Computed values

| formula | space group | case | theory | volume [Å³ per atom] |
|---|---|---|---|---|
| lanthanum yttrium scandium oxide LaYSc₂O₆ | No. 8 | +2.25% uniaxial strain along [100] | DFT (r2SCAN) | 14 |